Calculated properties

gaseous Ru(OMe)2⁺, doublet, cation of: dimethoxoruthenium | ωB97M-V//ωB97X-D3(BJ) (remark: a ground state's spin is unsure) | electronic spin-state splitting E_quartet − E_doublet: 0.22 eV
gaseous PtOCl, name: chlorooxoplatinum | PBE0-D3(BJ)//ωB97X-D3(BJ) (remark: a ground state's spin is unsure) | electronic spin-state splitting E_quartet − E_doublet: 0.03 eV
gaseous Rh(NH3), name: amminerhodium | ωB97M-V//ωB97X-D3(BJ) | electronic spin-state splitting E_quartet − E_doublet: 0.62 eV
gaseous RhCl(CO)⁺, doublet, cation of: carbonylchlororhodium | r2SCAN-D4//ωB97X-D3(BJ) (remark: an electronic state is unsure) | electronic spin-state splitting E_quartet − E_doublet: 0.42 eV